We ran transition-state theory on rev-vdW-DF2//r2SCAN+rVV10 on the reaction N-H* + Ru(tmm)(CO)3 → N-Ru(CO)3(tmm·H)* (Ru(tmm)(CO)3 = tricarbonyl(trimethylenemethane)ruthenium) at a full inhibitor layer of acetic acid (bound by AcOH + NH2* → C2H3O2* + NH3; 4.3 per nm²) on NH2/NH-terminated amorphous Si3N4 (4.3 NH2/nm², 4.3 NH/nm²) (in-plane cell area 1.16 nm², pressure of the gas 10 Pa) (remark: not checked against measurements; its edge-sharing tetrahedra may be unusually reactive; one patch of a glass that a learned potential made; other bonds change too; the slab has a lower form; with estimated vibrations) and found that its log10 k_fwd (k_fwd in s⁻¹, adsorbed reactant) at 250 °C is -12.2.
When the reaction MoF6 → MoF5* + F* (opening one of the surface's Si-O bonds) on SiOCH, modeled as methylated amorphous SiO2 with 2.8 Si-CH3 and 1.4 OH per nm² (in-plane cell area 1.45 nm², pressure of the gas 10 Pa) is calculated with transition-state theory on rev-vdW-DF2//r2SCAN+rVV10 (remark: this method missed its lab check on sticking probabilities; one patch of a glass that a learned potential made; the slab may have a lower form; with estimated vibrations), the log10 k_fwd (k_fwd in s⁻¹, adsorbed reactant) at 250 °C is 0.2.
When the reaction [CH3O3S]* + HfCl4 → Cl* + [CH3O3S]HfCl3* at a full inhibitor layer of methanesulfonic acid (bound by MeSO3H + OH* → CH3SO3* + H2O; 4.2 per nm²), less one molecule per cell, on amorphous HfO2 with 6.7 OH per 100 Å² of surface (in-plane cell area 1.19 nm², pressure of the gas 10 Pa) is calculated with transition-state theory on rev-vdW-DF2//r2SCAN+rVV10 (remark: not checked against measurements; one patch of a glass that a learned potential made; other bonds change too; the reference layer relaxed to a lower form; with estimated vibrations), the log10 k_fwd (k_fwd in s⁻¹, adsorbed reactant) at 250 °C is 5.5.
When the reaction O-[C6H15Si]* + MoCl5 → O-MoCl4* + [C6H15Si]Cl at a full inhibitor layer of butyl(dimethylamino)dimethylsilane (bound by SiMe2(nBu)(NMe2) + H* → SiC6H15* + C2H7N; 2.7 per nm²), less one molecule per cell, on amorphous Al2O3 with 7.2 OH per 100 Å² of surface (in-plane cell area 1.11 nm², pressure of the gas 10 Pa) is calculated with transition-state theory on optB88-vdW//r2SCAN+rVV10 (remark: not checked against measurements; from a constrained structure, not a true saddle; one patch of a glass that a learned potential made; the reference layer relaxed to a lower form; the slab has a lower form; the true top may be higher; with estimated vibrations), the log10 k_fwd (k_fwd in s⁻¹, adsorbed reactant) at 400 °C is -2.2.